Calculated properties

When Mg4 Ni1 O5 in Fdd2, no. 43 (ion: O, by: vacancy, directions: 1) is calculated with r2SCAN (on a learned potential's structures, which DFT didn't relax again where its forces were small, with any size correction from that potential's own relaxations), the diffusion barrier of oxygen vacancies along the easiest route is 0.54 eV.